Calculated properties

Formula	System	Theory	Result
initially clean Si(100)-p(2×2) (asymmetric dimers) with 0.8 HBr/nm² added	recoil ejection of SiBr from the surface, 1.18 nm² cell, 0 K, one simulation of a 17.86 eV kick along the outward normal to the whole SiBr unit, which is anchored by 3 Si-Si bonds and whose Si sits 2.09 Å below the top atom	r2SCAN molecular dynamics	potential energy gain after 9.28 fs 0.90 eV; potential energy gain after 18.97 fs 2.60 eV; potential energy gain after 28.92 fs 4.15 eV; potential energy gain after 39.22 fs 5.31 eV; potential energy gain after 51.72 fs 6.31 eV; potential energy gain after 62.96 fs 7.19 eV
rearranged form of bare monoclinic HfO2(001), then modified (added HCl: 2.8 per nm²)	recoil ejection of HfCl from the surface, kick along the outward normal to the group HfCl as a whole, which has 5 Hf-O bonds to the surface and whose Hf lies 2.05 Å below the highest atom, 1.06 nm² cell at 0 K, one trajectory after a recoil of 17.85 eV	r2SCAN molecular dynamics	potential energy gain after 13.3 fs 1.25 eV; potential energy gain after 26.8 fs 2.41 eV; potential energy gain after 41.8 fs 4.06 eV; potential energy gain after 56.8 fs 6.02 eV; potential energy gain after 74.8 fs 7.90 eV; potential energy gain after 95.8 fs 9.58 eV